DFT results

zinc tantalum vanadium oxide (Zn24TaV15O64) [Cm, monoclinic] | r²SCAN | volume: 11.1 Å³ per atom
Ga2AgAsSe2 [I-4m2, tetragonal] | r²SCAN+rVV10 (remark: without LO-TO splitting) | highest zone-center phonon: 275 cm⁻¹
Ag3PSe4 [Pmn21] | HSE06 | complexity factor of the holes in HSE06: 3.1 | hole mass in HSE06, in the lightest direction: 0.58 mₑ | hole mass in HSE06, in the heaviest direction: 4.95 mₑ | least vertical distance from the holes' band to the next, near its edge, in HSE06: 0.00 eV | assured complexity factor of the holes in HSE06: 3.1 | assured density-of-states mass of the holes in HSE06: 2.30 mₑ
ordered Mg0.5Cd2.5PCl3 [P-3m1, trigonal] | r²SCAN+rVV10 | calculated band gap: 2.67 eV